Simulation summary

| Formula | Symmetry | Case | Method | Quadrupole coupling eQVzz/h of ⁷³Ge [MHz] | Net spin on the atom (in its Voronoi cell) [electrons] |
|---|---|---|---|---|---|
| rutile GeO2 | P42/mnm | Mn on Ge's site, charge -1, spin 2, about D2h symmetry, nucleus: Ge with 6 O at 1.87 to 1.93 Å, 3.41 Å from the atom with the most spin, mean of 4 alike | r²SCAN on HSE06 geometries | 12.6 | 0.003 |